Formula & Symmetry & System & Functional & Remark & Result & measured \\
\hline
tetragonal CSi$_3$ & P$\bar{4}$m2 & - & r2SCAN meta-GGA & - & density of states within about 0.2 eV of the Fermi level 0.101 states/eV per atom & - \\
orthorhombic Cd$_3$SnS$_4$ & Cmmm & - & PET-OMat-S (machine-learned potential) & - & formation energy -0.48 eV per atom & - \\
monoclinic SnSSe & Cm & -2% uniaxial strain along [010] & PBE+D3(BJ) & - & hole mass (harmonic mean over directions) 0.517 m_e & - \\
WMoS$_2$Te$_2$ & - & 2D sheet & DFT (PBEsol) & - & mean electron effective mass 0.49 electron masses & - \\
trigonal Sc$_2$Ge$_2$Te$_5$ & P$\bar{3}$m1 & +3% uniaxial strain along [1-100] & LDA (VWN) & doubtful: it includes the strain energy of another functional's geometry & energy relative to the unstrained cell 12.61 meV/atom & - \\
tetragonal Hf$_2$ZrTi$_2$N$_5$ & I4/mmm & -0.75% biaxial strain in the (001) plane & PET-OMat-S (machine-learned potential) & - & energy relative to the unstrained cell 2.274 meV/atom; mean in-plane stress, positive in tension -4.479 GPa & - \\
rhombohedral bismuth ferrite & R3c & -2% biaxial strain in the (10-10) plane & DFT (PBE) & not the ground state & net magnetic moment 0.74 μB per atom & BiFeO3 (perovskite): saturation moment per atom 0.01 μB (in a saturating field, 5 K, weak ferromagnetism of canted antiferromagnet, epitaxial film, SQUID magnetometry) \\
Zn2SSe & P-4m2 & - & AM05 & - & formation energy -0.70 eV per atom & - \\